At the PET-OMat-S (machine-learned potential) level, ordered Zn0.5Hg0.5Se0.5Te0.5 in R3m shows a C44 of 15.48 GPa, a Poisson's ratio (Hill) of 0.321, a longitudinal sound velocity vl (polycrystalline) of 3.110 km s⁻¹, an isotropic aggregate VS of 1.597 km s⁻¹ and a Debye temperature from elastic wave velocities of 171.1 K.
According to HSE06, a free-standing 2D crystal of GeSb2Te4 (on the lattice of SnSb2Te4) (remark: doubtful: the step to a band edge, which was taken from another method's bands, may not hold here) has a VBM depth below vacuum of 5.20 eV.
At the MACE-MPA-0 (machine-learned potential) level, Ba2RuTaO6 in Fm-3m shows a compression modulus of 162 GPa.
According to PBE, Mo2CoNiP2 in P-62m (+0.5% biaxial strain in the (0001) plane) has a computed electronic band gap of 0.00 eV.
At the PBEsol level, HfZrNbN3 in Imm2 (-1% uniaxial strain along [100]) shows a D(E) averaged from about 0.2 eV below to about 0.2 eV above EF of 0.321 states/eV per atom, an energy relative to the unstrained structure of 1.341 meV/atom and an axial stress under uniaxial loading (tensile positive) of -3.757 GPa.
At the vdW-DF2 level, InGa2B3N6 in P3m1 (at 1.5 GPa) shows a computed Eg (direct) of 0.735 eV.
At the MACE-MPA-0 (machine-learned potential) level, KFe2Hg9 in P6/mmm shows a C44 of 11.14 GPa.
According to HSE06, GaAlNAs in P3m1 has a computed electronic band gap of 0.00 eV.
According to PBEsol, Ti2GeO6 in C222 (+1.2% uniaxial strain along [100]) has a distance from germanium to the furthest atom in its first coordination sphere of 1.743 Å and an average Poisson strain of -0.459 %.
According to LDA (VWN), O1-NiO2 in P-3m1 (+1.5% biaxial strain in the (0001) plane, other dimensions held) has a computed Eg (direct) of 0.903 eV.
According to vdW-DF-cx, tetragonal ZrO2 (-2% biaxial strain in the (001) plane) has an energy relative to the unstrained structure of 16.40 meV/atom and a mean in-plane normal stress in the tension-positive convention of -12.02 GPa.
According to PBE, CuZnSSe in P3m1 (+2% biaxial strain in the (10-10) plane) has a volume of 20.9 Å³ per atom.
At the PBEsol level, TaVN2 in Imm2 (-3% uniaxial strain along [010]) (remark: doubtful) shows a D(E) averaged from about 0.2 eV below to about 0.2 eV above EF of 0.123 states/eV per atom.
According to LDA, CSi2 in P-3m1 has a volume of 14.5 Å³ per atom.
At the PBE level, SrSn2Si2 in P-3m1 (+0.75% uniaxial strain along [0001]) shows an average Poisson strain of -0.137 %.
At the GW (G0W0@PBE) level, ordered SnS1.5Se0.5 in P3m1 shows a computed Eg (direct) of 1.649 eV.
According to CHGNet 0.3.0+D3(BJ) (machine-learned potential), ordered Mg0.375Zn0.625O in Imm2 (+1.5% biaxial strain in the (010) plane, other dimensions held) has an energy relative to the unstrained structure of 4.392 meV/atom and a mean in-plane normal stress in the tension-positive convention of 3.662 GPa.
According to PBEsol, Fe7Co4Ni3 in P4/mmm (at 16 GPa) has a volume of 10.3 Å³ per atom.
At the PET-OMAD-S (machine-learned potential) level, LiAuSb in P4/nmm shows a configurational energy (F-43m ordering taken as zero) of 127.4 meV/atom.
At the PBEsol level, ordered Ge0.5Si2.5N4 in R-3m (-0.75% biaxial strain in the (0001) plane) shows an a-axis length of 5.487 Å, a unit-cell parameter c of 13.63 Å, a calculated density of 4.557 g/cm3, an average nearest-neighbor distance of 1.809 Å, a shortest bond length from Si to its first coordination sphere of 1.767 Å and a distance from silicon to the furthest atom in its first coordination sphere of 1.901 Å.
According to r2SCAN+D3(BJ), Ga4P3As in P-4m2 (-0.8% biaxial strain in the (001) plane) has a volume of 20.7 Å³ per atom.
According to r2SCAN, Sr2MnOsO6 in I4/m has a maximum local spin moment of 4.180 Bohr magnetons.
At the LDA level, AlMoN2 in R-3m (remark: doubtful: it includes the strain energy of another functional's geometry) shows an E_f of -1.35 eV atom⁻¹.
According to PBEsol, Na2Cu2TeO6 in C2/m has an E_f of -1.14 eV atom⁻¹.